| Formula | Symmetry | System | Theory | Remark | Result |
|---|---|---|---|---|---|
| gamma-manganese(II) selenide (10$\bar{1}$0) surface | - | 14.3 Å film | SCAN+rVV10 | not the ground state | ionization potential 4.9 eV |
| MgLa$_{2}$GeO$_{6}$ | R$\bar{3}$, #148 | Sb$_\text{Mg}$ defect, 1 in 7 | TASK | - | total spin moment per cell 0.997 μB; maximum site-projected spin moment 0.228 μB |
| ordered Sn$_{0.375}$Ge$_{0.25}$Si$_{0.375}$ | Pmm2, #25 | Si$_\text{Sn}^{×}$ defect (site 2 of 3), 32-atom cell | r²SCAN | - | avg. 1NN radial relaxation around the defect (+ outward, − inward) -0.165 Å; maximum host-atom displacement 0.174 Å |
| Ag$_{2}$PbTe$_{3}$ | Cm, #8 | - | AM05 | - | near-Fermi-level density of states (DOS, window half-width ≈ 0.4 eV) 0.484 states/eV per atom |
| HPbOI | - | 2D form | vdW-DF-cx | - | ionization potential 5.9 eV |
| Ba$_{4}$As | R$\bar{3}$m, #166 | Rb$_\text{Ba}$ defect (12-fold site), 1 in 28 | PBEsol | - | energy of substitution 0.0 eV |
| YCo$_{2}$Si$_{2}$ | I4/mmm, #139 | - | MACE-MPA-0 (machine-learned potential) | - | V/N 15 Å³ per atom |
| ordered Ga$_{0.75}$Al$_{0.25}$As$_{0.875}$Sb$_{0.125}$ | Pmm2, #25 | V$_\text{Ga}^{×}$ defect (site 3 of 3), 32-atom cell, from the pure elements | r²SCAN | - | E$_{f}$ 3.3 eV |
| ScCoPdZn | F$\bar{4}$3m, #216 | V$_\text{Sc}^{×}$ defect, 32-atom cell | r²SCAN | - | avg. 1NN radial relaxation around the defect (+ outward, − inward) -0.137 Å; maximum host-atom displacement 0.173 Å |
| MoVSe$_{3}$Te | P3m1, #156 | - | rev-vdW-DF2 | - | a-axis lattice constant 3.376 Å; unit-cell parameter c 12.98 Å |
| In$_{7}$As$_{3}$Sb$_{4}$ | R3m, #160 | - | PBEsol | - | incompressibility 47 GPa |
| MnCoO$_{4}$ | C2/m, #12 | 2D form, 2 layers | HSE06+D3(BJ) | doubtful: this k-mesh is coarse for a metal | EA 6.8 eV |